| Compound | Space group | Case | Theory | Remark | Mean electron mass [m_e] |
|---|---|---|---|---|---|
| YRhTe | F-43m | - | DFT-LDA | - | 0.17 |
| ZnMgSe2 | #156 | - | r²SCAN | - | 0.16 |
| Pt2Na2P2S7O | #8 | - | WC | doubtful | 0.40 |
| AlIn2AgF6 | #225 | - | WC | - | 0.54 |
| Fr2SeS2 | #36 | - | r2SCAN+D3(BJ)-ATM+SOC | - | 0.60 |
| AlIn3SbAs3 | #8 | - | r²SCAN | doubtful: the gap is so narrow that the bands may be inverted | 0.03 |
| Zn4Mg3Te7 | #160 | - | AM05 | - | 0.11 |
| AgRb5C2O6F2 | #6 | - | HISS+SOC | - | 0.75 |
| CsRb5Cl2Br4 | C2/m | - | DFT-LDA | - | 0.38 |
| KRbLaYTe2S2 | P2/m | - | GGA-PBEsol | doubtful | 0.44 |
| BiBa2K2Sb | #115 | 1:1 superlattice | GGA-PBEsol | - | 0.21 |
| Ba4AsBr5 | Immm | - | optB86b-vdW | - | 0.47 |
| BaSrO4 | Pmmm | 1 + 1 superlattice | DFT-LDA | - | 0.72 |
| Sn4CaSrSe6 | #12 | - | r2SCAN+rVV10 | doubtful | 0.18 |
| NaKCs2OAt2 | #71 | - | r²SCAN | - | 0.31 |
| Nb5TaZr2Se12 | #1 | - | r²SCAN | - | 1.13 |
| SnHg4Se5 | I-4 | - | DFT-LDA | - | 0.49 |
| Na5H3F2 | #12 | - | rev-vdW-DF2 | - | 0.68 |
| NaHClBr | #8 | - | DFT-LDA | - | 1.45 |
| HgCuNaSiSSe3 | #1 | - | TASK | - | 0.21 |
| ScSbO4 | #14 | - | r²SCAN | - | 0.48 |
| Mg2LiNTe | #123 | - | r²SCAN | - | 0.18 |
| GaKO2 | #194 | - | DFT-LDA | - | 0.34 |
| Li2AuPSe4 | #121 | - | mTASK | doubtful | 0.29 |
| Al3As2Sb | #186 | - | r²SCAN | doubtful | 0.36 |
| TaBiSe4 | #88 | - | r2SCAN+D3(BJ)-ATM | - | 0.48 |
| AuNaHPS4 | #1 | - | GGA-PBEsol | doubtful | 1.21 |
| Al2La2TeSe3 | #6 | - | HSE | - | 0.62 |
| VY2PO8 | #119 | - | WC | - | 1.69 |
| WPbBaO6 | #149 | - | GGA-PBEsol | - | 0.45 |
| RbKCs2Te2 | #115 | - | HSE03+SOC | - | 0.32 |
| CaLi2OTe | #123 | - | LDA (VWN) | - | 0.31 |